First-principles data

| Formula | Space group | Case | Theory | Remark | Result |
|---|---|---|---|---|---|
| Heusler YAu₂In | Fm3̄m | after r2SCAN structural relaxation | LAK + Boltzmann transport with a constant relaxation time | the same calculation in r2SCAN missed its lab check on Hall coefficients for a constant mean free path; the mean Hall coefficient's sign depends on the scattering that is assumed | ordinary weak-field Hall coefficient at 295 K (negative if electron-like) -0.206 ×10⁻¹⁰ m³/C |
| Ta₂AlC MAX phase | - | after r2SCAN structural relaxation | LAK + Boltzmann transport with a constant relaxation time | the same calculation in r2SCAN missed its lab check on Hall coefficients for a constant mean free path; so anisotropic that a polycrystal's value can lie far from the mean | ordinary weak-field Hall coefficient at 295 K (negative if electron-like) (field along a) -4.70 ×10⁻¹⁰ m³/C; ordinary weak-field Hall coefficient at 295 K (negative if electron-like) (field along c) -0.455 ×10⁻¹⁰ m³/C; ordinary weak-field Hall coefficient at 295 K (negative if electron-like) (averaged over directions) -3.29 ×10⁻¹⁰ m³/C |